{"compound": "(101) surface of α-cristobalite SiO2 with 4.9 Q³ silanols/nm²", "system": "band of the twist of CH2 bonded to C and N (mixed with the rock of CH3 bonded to C; one mode per cell) at the reacting site after the step O-SiMe3* + SiH2(NEt2)2 → O-SiH2(NEt2)* + SiMe3(NEt2) (earlier: SiMe3(NMe2) binds at O-H and loses NMe2 as HNMe2), 1.6 nm² cell", "method": "r2SCAN+rVV10", "remark": "such values missed their lab check in r2SCAN+rVV10; the product may have lower forms", "harm. freq. [1/cm]": 1322, "harmonic wavenumber after deuteration (H → D) [1/cm]": 992}